Calculations on a free-standing (010) slab of polar orthorhombic (Pca21) HfO2 with 2 cation layers (in-plane variable-cell relaxation, area A taken as cut, bare surfaces, polar axis ∥ [001]) with r2SCAN+rVV10 (remark: not checked against measurements; the film left that phase as it relaxed, and what it became depends on the search; the k-mesh can miss a band edge) yield an ionisation energy (mean of both faces) of 7.67 eV, an electron affinity (mean of both faces) of 4.00 eV and a calculated band gap (counting any surface states) of 3.7 eV.